First-principles data

| Formula | Symmetry | System | Functional | Theoretical minimum direct energy gap [eV] | measured |
|---|---|---|---|---|---|
| Pb2SnS3 | - | film, in (100) orientation,, about 8 Å thick ({110} on the underlying cubic axes), with Zn for the outermost Pb | vdW-DF-cx | 0.665 | - |
| monoclinic yttrium niobate | P2/c, no. 13 | (010) facet, 5.4 Å film | PBEsol | 3.957 | bulk YNbO4 (C2/c): optical gap 4.3 eV (luminescence excitation spectrum) |